First-principles data

When a neutral Ni atom interacting with a neutral Cd atom in vacuum (lowest electronic state found, classical scattering by the repulsive part of the potential, by centre-of-mass energy) is calculated with scalar-relativistic LDA (remark: not checked against measurements), the diffusion cross-section Q⁽¹⁾ at E = 100 eV is 4.23 Å², the diffusion cross-section Q⁽¹⁾ at E = 300 eV is 2.66 Å², the diffusion cross-section Q⁽¹⁾ at E = 1000 eV is 1.44 Å² and the diffusion cross-section Q⁽¹⁾ at E = 3000 eV is 0.782 Å².
We ran scalar-relativistic CCSD(T) on a neutral Nb atom interacting with a neutral Sn atom in vacuum (lowest electronic state found, classical scattering by the repulsive part of the potential, by centre-of-mass energy) (remark: not checked against measurements) and found that its diffusion cross-section Q⁽¹⁾ at E = 100 eV is 5.36 Å².
When a neutral Ar atom interacting with a neutral Ba atom in vacuum (lowest electronic state found, classical scattering by the repulsive part of the potential, by centre-of-mass energy) is calculated with scalar-relativistic MP2 (remark: not checked against measurements), the diffusion cross-section Q⁽¹⁾ at E = 100 eV is 5.23 Å², the diffusion cross-section Q⁽¹⁾ at E = 300 eV is 3.01 Å², the diffusion cross-section Q⁽¹⁾ at E = 1000 eV is 1.45 Å² and the diffusion cross-section Q⁽¹⁾ at E = 3000 eV is 0.705 Å².
When an isolated pair of neutral H and S atoms (lowest electronic state found, classical scattering by the repulsive part of the potential, by centre-of-mass energy) is calculated with scalar-relativistic PBE0 (remark: not checked against measurements), the diffusion cross-section Q⁽¹⁾ at E = 100 eV is 0.737 Å², the diffusion cross-section Q⁽¹⁾ at E = 300 eV is 0.285 Å², the diffusion cross-section Q⁽¹⁾ at E = 1000 eV is 0.0786 Å² and the diffusion cross-section Q⁽¹⁾ at E = 3000 eV is 0.0201 Å².
When a neutral Zn atom interacting with a neutral Tc atom in vacuum (lowest electronic state found, classical scattering by the repulsive part of the potential, by centre-of-mass energy) is calculated with scalar-relativistic MP2 (remark: not checked against measurements), the diffusion cross-section Q⁽¹⁾ at E = 100 eV is 4.11 Å², the diffusion cross-section Q⁽¹⁾ at E = 300 eV is 2.56 Å², the diffusion cross-section Q⁽¹⁾ at E = 1000 eV is 1.41 Å² and the diffusion cross-section Q⁽¹⁾ at E = 3000 eV is 0.771 Å².
When a neutral N atom interacting with a neutral Y atom in vacuum (lowest electronic state found, classical scattering by the repulsive part of the potential, by centre-of-mass energy) is calculated with scalar-relativistic PBE0 (remark: not checked against measurements), the diffusion cross-section Q⁽¹⁾ at E = 100 eV is 2.53 Å², the diffusion cross-section Q⁽¹⁾ at E = 300 eV is 1.53 Å², the diffusion cross-section Q⁽¹⁾ at E = 1000 eV is 0.723 Å² and the diffusion cross-section Q⁽¹⁾ at E = 3000 eV is 0.317 Å².
When an isolated pair of neutral Zn and Hf atoms (lowest electronic state found, classical scattering by the repulsive part of the potential, by centre-of-mass energy) is calculated with scalar-relativistic LDA (remark: not checked against measurements), the diffusion cross-section Q⁽¹⁾ at E = 100 eV is 4.29 Å², the diffusion cross-section Q⁽¹⁾ at E = 300 eV is 2.75 Å², the diffusion cross-section Q⁽¹⁾ at E = 1000 eV is 1.59 Å² and the diffusion cross-section Q⁽¹⁾ at E = 3000 eV is 0.895 Å².
When a neutral Mg atom interacting with a neutral Ca atom in vacuum (lowest electronic state found, classical scattering by the repulsive part of the potential, by centre-of-mass energy) is calculated with scalar-relativistic Hartree-Fock (remark: not checked against measurements), the diffusion cross-section Q⁽¹⁾ at E = 100 eV is 3.31 Å², the diffusion cross-section Q⁽¹⁾ at E = 300 eV is 1.65 Å², the diffusion cross-section Q⁽¹⁾ at E = 1000 eV is 0.726 Å² and the diffusion cross-section Q⁽¹⁾ at E = 3000 eV is 0.306 Å².
When a neutral Be atom interacting with a neutral B atom in vacuum (lowest electronic state found, classical scattering by the repulsive part of the potential, by centre-of-mass energy) is calculated with scalar-relativistic MP2 (remark: not checked against measurements), the diffusion cross-section Q⁽¹⁾ at E = 100 eV is 0.891 Å², the diffusion cross-section Q⁽¹⁾ at E = 300 eV is 0.364 Å², the diffusion cross-section Q⁽¹⁾ at E = 1000 eV is 0.115 Å² and the diffusion cross-section Q⁽¹⁾ at E = 3000 eV is 0.0299 Å².
When a neutral Be atom interacting with a neutral N atom in vacuum (lowest electronic state found, classical scattering by the repulsive part of the potential, by centre-of-mass energy) is calculated with scalar-relativistic r2SCAN (remark: not checked against measurements), the diffusion cross-section Q⁽¹⁾ at E = 100 eV is 0.989 Å², the diffusion cross-section Q⁽¹⁾ at E = 300 eV is 0.417 Å², the diffusion cross-section Q⁽¹⁾ at E = 1000 eV is 0.145 Å² and the diffusion cross-section Q⁽¹⁾ at E = 3000 eV is 0.0430 Å².
We ran scalar-relativistic Hartree-Fock on a neutral O atom interacting with a neutral As atom in vacuum (lowest electronic state found, classical scattering by the repulsive part of the potential, by centre-of-mass energy) (remark: not checked against measurements) and found that its diffusion cross-section Q⁽¹⁾ at E = 100 eV is 2.51 Å², its diffusion cross-section Q⁽¹⁾ at E = 300 eV is 1.47 Å², its diffusion cross-section Q⁽¹⁾ at E = 1000 eV is 0.681 Å² and its diffusion cross-section Q⁽¹⁾ at E = 3000 eV is 0.305 Å².
We ran scalar-relativistic LDA on a neutral Zr atom interacting with a neutral Tc atom in vacuum (lowest electronic state found, classical scattering by the repulsive part of the potential, by centre-of-mass energy) (remark: not checked against measurements) and found that its diffusion cross-section Q⁽¹⁾ at E = 100 eV is 4.31 Å², its diffusion cross-section Q⁽¹⁾ at E = 300 eV is 2.95 Å², its diffusion cross-section Q⁽¹⁾ at E = 1000 eV is 1.71 Å² and its diffusion cross-section Q⁽¹⁾ at E = 3000 eV is 0.900 Å².
We ran scalar-relativistic r2SCAN on a neutral He atom interacting with a neutral Zr atom in vacuum (lowest electronic state found, classical scattering by the repulsive part of the potential, by centre-of-mass energy) (remark: not checked against measurements) and found that its diffusion cross-section Q⁽¹⁾ at E = 100 eV is 1.65 Å², its diffusion cross-section Q⁽¹⁾ at E = 300 eV is 0.815 Å², its diffusion cross-section Q⁽¹⁾ at E = 1000 eV is 0.314 Å² and its diffusion cross-section Q⁽¹⁾ at E = 3000 eV is 0.108 Å².
When a neutral Mg atom interacting with a neutral Te atom in vacuum (lowest electronic state found, classical scattering by the repulsive part of the potential, by centre-of-mass energy) is calculated with scalar-relativistic CCSD(T) (remark: not checked against measurements; the basis may hold a barely bound electron too tightly), the diffusion cross-section Q⁽¹⁾ at E = 3000 eV is 0.545 Å².
When a neutral O atom interacting with a neutral Pb atom in vacuum (lowest electronic state found, classical scattering by the repulsive part of the potential, by centre-of-mass energy) is calculated with scalar-relativistic LDA (remark: not checked against measurements), the diffusion cross-section Q⁽¹⁾ at E = 100 eV is 3.29 Å², the diffusion cross-section Q⁽¹⁾ at E = 300 eV is 2.00 Å², the diffusion cross-section Q⁽¹⁾ at E = 1000 eV is 1.03 Å² and the diffusion cross-section Q⁽¹⁾ at E = 3000 eV is 0.494 Å².
We ran scalar-relativistic r2SCAN on a neutral La atom interacting with a neutral Tl atom in vacuum (lowest electronic state found, classical scattering by the repulsive part of the potential, by centre-of-mass energy) (remark: not checked against measurements) and found that its diffusion cross-section Q⁽¹⁾ at E = 100 eV is 6.22 Å², its diffusion cross-section Q⁽¹⁾ at E = 300 eV is 4.00 Å², its diffusion cross-section Q⁽¹⁾ at E = 1000 eV is 2.34 Å² and its diffusion cross-section Q⁽¹⁾ at E = 3000 eV is 1.31 Å².
When an isolated pair of neutral Y and Cd atoms (lowest electronic state found, classical scattering by the repulsive part of the potential, by centre-of-mass energy) is calculated with scalar-relativistic LDA (remark: not checked against measurements), the diffusion cross-section Q⁽¹⁾ at E = 100 eV is 5.01 Å², the diffusion cross-section Q⁽¹⁾ at E = 300 eV is 3.15 Å², the diffusion cross-section Q⁽¹⁾ at E = 1000 eV is 1.80 Å² and the diffusion cross-section Q⁽¹⁾ at E = 3000 eV is 0.952 Å².
When an isolated pair of neutral Ta and Bi atoms (lowest electronic state found, classical scattering by the repulsive part of the potential, by centre-of-mass energy) is calculated with scalar-relativistic LDA (remark: not checked against measurements), the diffusion cross-section Q⁽¹⁾ at E = 100 eV is 5.98 Å², the diffusion cross-section Q⁽¹⁾ at E = 300 eV is 3.92 Å², the diffusion cross-section Q⁽¹⁾ at E = 1000 eV is 2.30 Å² and the diffusion cross-section Q⁽¹⁾ at E = 3000 eV is 1.34 Å².
When an isolated pair of neutral Kr and Os atoms (lowest electronic state found, classical scattering by the repulsive part of the potential, by centre-of-mass energy) is calculated with scalar-relativistic LDA (remark: not checked against measurements), the diffusion cross-section Q⁽¹⁾ at E = 100 eV is 4.91 Å², the diffusion cross-section Q⁽¹⁾ at E = 300 eV is 3.21 Å², the diffusion cross-section Q⁽¹⁾ at E = 1000 eV is 1.83 Å² and the diffusion cross-section Q⁽¹⁾ at E = 3000 eV is 1.01 Å².
When a neutral Ca atom interacting with a neutral Bi atom in vacuum (lowest electronic state found, classical scattering by the repulsive part of the potential, by centre-of-mass energy) is calculated with scalar-relativistic r2SCAN (remark: not checked against measurements), the diffusion cross-section Q⁽¹⁾ at E = 100 eV is 5.20 Å², the diffusion cross-section Q⁽¹⁾ at E = 300 eV is 3.12 Å², the diffusion cross-section Q⁽¹⁾ at E = 1000 eV is 1.64 Å² and the diffusion cross-section Q⁽¹⁾ at E = 3000 eV is 0.848 Å².
When an isolated pair of neutral He and Pb atoms (lowest electronic state found, classical scattering by the repulsive part of the potential, by centre-of-mass energy) is calculated with scalar-relativistic ωB97M-V (remark: not checked against measurements), the diffusion cross-section Q⁽¹⁾ at E = 100 eV is 1.98 Å², the diffusion cross-section Q⁽¹⁾ at E = 300 eV is 1.01 Å², the diffusion cross-section Q⁽¹⁾ at E = 1000 eV is 0.429 Å² and the diffusion cross-section Q⁽¹⁾ at E = 3000 eV is 0.170 Å².
We ran scalar-relativistic CCSD(T) on a neutral Cr atom interacting with a neutral Sb atom in vacuum (lowest electronic state found, classical scattering by the repulsive part of the potential, by centre-of-mass energy) (remark: not checked against measurements) and found that its diffusion cross-section Q⁽¹⁾ at E = 100 eV is 4.63 Å².
When a neutral Ne atom interacting with a neutral P atom in vacuum (lowest electronic state found, classical scattering by the repulsive part of the potential, by centre-of-mass energy) is calculated with scalar-relativistic LDA (remark: not checked against measurements), the diffusion cross-section Q⁽¹⁾ at E = 100 eV is 2.19 Å², the diffusion cross-section Q⁽¹⁾ at E = 300 eV is 1.28 Å², the diffusion cross-section Q⁽¹⁾ at E = 1000 eV is 0.543 Å² and the diffusion cross-section Q⁽¹⁾ at E = 3000 eV is 0.216 Å².
When a neutral Ag atom interacting with a neutral Lu atom in vacuum (lowest electronic state found, classical scattering by the repulsive part of the potential, by centre-of-mass energy) is calculated with scalar-relativistic CCSD(T) (remark: not checked against measurements), the diffusion cross-section Q⁽¹⁾ at E = 100 eV is 5.01 Å² and the diffusion cross-section Q⁽¹⁾ at E = 300 eV is 3.27 Å².
We ran scalar-relativistic r2SCAN on an isolated pair of neutral Nb and Pt atoms (lowest electronic state found, classical scattering by the repulsive part of the potential, by centre-of-mass energy) (remark: not checked against measurements) and found that its diffusion cross-section Q⁽¹⁾ at E = 100 eV is 4.93 Å², its diffusion cross-section Q⁽¹⁾ at E = 300 eV is 3.33 Å², its diffusion cross-section Q⁽¹⁾ at E = 1000 eV is 1.98 Å² and its diffusion cross-section Q⁽¹⁾ at E = 3000 eV is 1.11 Å².
We ran scalar-relativistic r2SCAN on a neutral Kr atom interacting with a neutral Tl atom in vacuum (lowest electronic state found, classical scattering by the repulsive part of the potential, by centre-of-mass energy) (remark: not checked against measurements) and found that its diffusion cross-section Q⁽¹⁾ at E = 100 eV is 5.49 Å², its diffusion cross-section Q⁽¹⁾ at E = 300 eV is 3.46 Å², its diffusion cross-section Q⁽¹⁾ at E = 1000 eV is 1.97 Å² and its diffusion cross-section Q⁽¹⁾ at E = 3000 eV is 1.07 Å².
We ran scalar-relativistic LDA on a neutral Fe atom interacting with a neutral Se atom in vacuum (lowest electronic state found, classical scattering by the repulsive part of the potential, by centre-of-mass energy) (remark: not checked against measurements) and found that its diffusion cross-section Q⁽¹⁾ at E = 100 eV is 3.60 Å², its diffusion cross-section Q⁽¹⁾ at E = 300 eV is 2.30 Å², its diffusion cross-section Q⁽¹⁾ at E = 1000 eV is 1.23 Å² and its diffusion cross-section Q⁽¹⁾ at E = 3000 eV is 0.619 Å².
When an isolated pair of neutral Co and W atoms (lowest electronic state found, classical scattering by the repulsive part of the potential, by centre-of-mass energy) is calculated with scalar-relativistic ωB97M-V (remark: not checked against measurements), the diffusion cross-section Q⁽¹⁾ at E = 100 eV is 3.89 Å², the diffusion cross-section Q⁽¹⁾ at E = 300 eV is 2.60 Å², the diffusion cross-section Q⁽¹⁾ at E = 1000 eV is 1.54 Å² and the diffusion cross-section Q⁽¹⁾ at E = 3000 eV is 0.867 Å².
When a neutral Ag atom interacting with a neutral Ba atom in vacuum (lowest electronic state found, classical scattering by the repulsive part of the potential, by centre-of-mass energy) is calculated with scalar-relativistic CCSD(T) (remark: not checked against measurements; less sure, as one determinant describes the pair poorly), the diffusion cross-section Q⁽¹⁾ at E = 100 eV is 5.45 Å², the diffusion cross-section Q⁽¹⁾ at E = 300 eV is 3.57 Å², the diffusion cross-section Q⁽¹⁾ at E = 1000 eV is 2.06 Å² and the diffusion cross-section Q⁽¹⁾ at E = 3000 eV is 1.11 Å².
When a neutral Sc atom interacting with a neutral Zr atom in vacuum (lowest electronic state found, classical scattering by the repulsive part of the potential, by centre-of-mass energy) is calculated with scalar-relativistic PBE0 (remark: not checked against measurements), the diffusion cross-section Q⁽¹⁾ at E = 100 eV is 4.01 Å², the diffusion cross-section Q⁽¹⁾ at E = 300 eV is 2.47 Å², the diffusion cross-section Q⁽¹⁾ at E = 1000 eV is 1.30 Å² and the diffusion cross-section Q⁽¹⁾ at E = 3000 eV is 0.633 Å².
We ran scalar-relativistic ωB97M-V on an isolated pair of neutral Ag and Te atoms (lowest electronic state found, classical scattering by the repulsive part of the potential, by centre-of-mass energy) (remark: not checked against measurements) and found that its diffusion cross-section Q⁽¹⁾ at E = 100 eV is 5.39 Å², its diffusion cross-section Q⁽¹⁾ at E = 300 eV is 3.56 Å², its diffusion cross-section Q⁽¹⁾ at E = 1000 eV is 2.01 Å² and its diffusion cross-section Q⁽¹⁾ at E = 3000 eV is 1.09 Å².
When a neutral Sc atom interacting with a neutral Co atom in vacuum (lowest electronic state found, classical scattering by the repulsive part of the potential, by centre-of-mass energy) is calculated with scalar-relativistic LDA (remark: not checked against measurements), the diffusion cross-section Q⁽¹⁾ at E = 100 eV is 2.80 Å², the diffusion cross-section Q⁽¹⁾ at E = 300 eV is 1.77 Å², the diffusion cross-section Q⁽¹⁾ at E = 1000 eV is 0.988 Å² and the diffusion cross-section Q⁽¹⁾ at E = 3000 eV is 0.495 Å².